bunsenite (nickel oxide), +1.5% biaxial strain in the (001) plane by TPSS (remark: not the ground state) => density of states within about 0.2 eV of the Fermi level 0.251 states/eV per atom, mean Fermi velocity 2.529 10⁵ m/s, spin polarisation near the Fermi level 14.01 %, largest spin moment on one atom 1.605 μB; vs experiment: unstrained NiO (rock salt, Fm-3m): ordered moment = 2 μB (for Ni)
Ni2AlFe [P4/mmm], +3% uniaxial strain along [001] by r²SCAN => density of states within about 0.2 eV of the Fermi level 0.562 states/eV per atom, mean Fermi velocity 4.092 10⁵ m/s, spin polarisation near the Fermi level -42.41 %, largest spin moment on one atom 3.073 μB
NbWCN [Pmma] by GGA-PBE => density of states within about 0.2 eV of the Fermi level 0.234 states/eV per atom
V2RuCoSi2 [R-3m] by LAK => density of states within about 0.2 eV of the Fermi level 0.842 states/eV per atom
Ta3WC4 [R-3m], +2% uniaxial strain along [0001] by rev-vdW-DF2 => density of states within about 0.2 eV of the Fermi level 0.345 states/eV per atom
WTaAg2 [Imm2], at 12 GPa by r²SCAN (remark: doubtful: the cells may differ in a second way, such as a distortion that only some of them made, so their differences needn't come from the stated change) => density of states within about 0.2 eV of the Fermi level 0.742 states/eV per atom, mean Fermi velocity 3.765 10⁵ m/s
zirconium monosilicide (ZrSi) [Cmmm] by GGA-PBEsol => density of states within about 0.2 eV of the Fermi level 0.470 states/eV per atom
NbReGe2Si2 [Cm] by GGA-PBE => density of states within about 0.2 eV of the Fermi level 0.236 states/eV per atom
cubic perovskite CaMoO3 [Pm-3m], at 2 GPa by rev-vdW-DF2 (remark: doubtful) => density of states within about 0.2 eV of the Fermi level 0.353 states/eV per atom
epsilon-Fe2N-type ditungsten carbide by GGA-PBE => density of states within about 0.2 eV of the Fermi level 0.584 states/eV per atom
TaNbCN [Pmm2], +1% uniaxial strain along [010] by GGA-PBE => density of states within about 0.2 eV of the Fermi level 0.554 states/eV per atom, mean Fermi velocity 3.571 10⁵ m/s, energy relative to the unstrained cell 1.532 meV/atom, uniaxial stress, positive in tension 4.477 GPa
Fe2PdNi [P4/mmm], +1.5% biaxial strain in the (001) plane by vdW-DF-C09 => density of states within about 0.2 eV of the Fermi level 0.641 states/eV per atom, spin polarisation near the Fermi level -51.98 %, largest spin moment on one atom 2.798 μB
InBNP [P-6m2] by rSCAN => density of states within about 0.2 eV of the Fermi level 0.824 states/eV per atom
RhCo3 [Cmmm], +1.6% biaxial strain in the (010) plane, other dimensions held by GGA-PBEsol => density of states within about 0.2 eV of the Fermi level 1.348 states/eV per atom, spin polarisation near the Fermi level -59.54 %, largest spin moment on one atom 1.920 μB
HgZn2Sn [F-43m] by GGA-PBE => density of states within about 0.2 eV of the Fermi level 0.436 states/eV per atom, mean Fermi velocity 10.80 10⁵ m/s
ZrNbSi2 [Pmmm] by WC => density of states within about 0.2 eV of the Fermi level 0.571 states/eV per atom